DFT results

compound	symmetry	system	functional	remark	magnetization M [μ_B/atom]
orthorhombic MnMo	Cmmm	(010) surface plane, t_film = 10.6 Å	DFT-PBE	doubtful	0.7
hexagonal GaAl2Mn6MgAs3	P-6m2	-	DFT-PBE	-	1.0
orthorhombic Pt2CoFe	Pmmm	-	DFT-PBEsol	-	1.4
NiFe	C2/m	(100) surface, 8.1 Å film	DFT (r2SCAN)	-	1.8